TlBa$_{3}$Cu$_{8}$Te$_{2}$Se$_{6}$ (P4/mmm, tetragonal) / r2SCAN / rigidity modulus: 17 GPa / modulus of elasticity: 47 GPa